First-principles data

Crystal  Symmetry  System  Functional  Remark  Result
Cd3Zn3S4Se2  P-4m2, tetragonal  neutral missing Zn atom (VZn) (next to 2 S and 2 Se), 24-atom cell  DFT (PBEsol)  doubtful: the moment doesn't fit the electron count, so bands are partly filled on this k-mesh  net spin magnetisation per cell 0.751 Bohr magnetons; highest spin magnetic moment among all atomic sites 0.164 Bohr magnetons
RuTlF6  R-3, rhombohedral  Pd on the Ru site (PdRu), 1 in 4  DFT (r2SCAN)  -  net spin magnetisation per cell 8 Bohr magnetons; highest spin magnetic moment among all atomic sites 1.785 Bohr magnetons
monoclinic yttrium niobate  -  C on the O site (CO) (4-fold site), 1 in 16  PBEsol+SOC  -  net spin magnetisation per cell 2 Bohr magnetons; highest spin magnetic moment among all atomic sites 0.683 Bohr magnetons; largest single-atom μ_orb (magnitude) 0.001 Bohr magnetons
palmierite-type Ba3Nb2O8  -  Hf on the Nb site (HfNb), 1 in 4  r2SCAN+D3(BJ)  -  net spin magnetisation per cell 1 Bohr magnetons; highest spin magnetic moment among all atomic sites 0.235 Bohr magnetons
KMnF3 (potassium manganese trifluoride)  I4/mcm, tetragonal  Cu on the Mn site (CuMn), 1 in 8  DFT (PBEsol)  -  net spin magnetisation per cell 4 Bohr magnetons; highest spin magnetic moment among all atomic sites 4.252 Bohr magnetons
Rb2AgCrCl6  Fm-3m  neutral Ag-on-Cr antisite, 40-atom cell  r2SCAN+rVV10  doubtful  net spin magnetisation per cell 9.001 Bohr magnetons
LiCu2TaSe4  P-42m, tetragonal  As on the Se site (AsSe), 1 in 16  DFT (r2SCAN)  -  net spin magnetisation per cell 0.999 Bohr magnetons; highest spin magnetic moment among all atomic sites 0.209 Bohr magnetons
tetragonal SrHfO3  I4/mcm  Ta substituting for Hf, 25% Ta  hybrid DFT (HSE06)  doubtful: the k-mesh, or the interpolation on it, may be too coarse  net spin magnetisation per cell 0.000 Bohr magnetons; highest spin magnetic moment among all atomic sites 0.000 Bohr magnetons